a single Mo adatom on a coherently strained Ti bilayer on a substrate of Ta(110) was studied in transition-state theory on r²SCAN+rVV10 with PBEsol's prefactor (remark: not checked against measurements; the added element's arrangement is assumed), where its jump rate per path along the easiest diffusion direction at 25 °C equals 1.3e+10 s⁻¹, its jump rate per path along the easiest diffusion direction at 100 °C equals 4.1e+10 s⁻¹ and its jump rate per path along the easiest diffusion direction at 250 °C equals 1.6e+11 s⁻¹.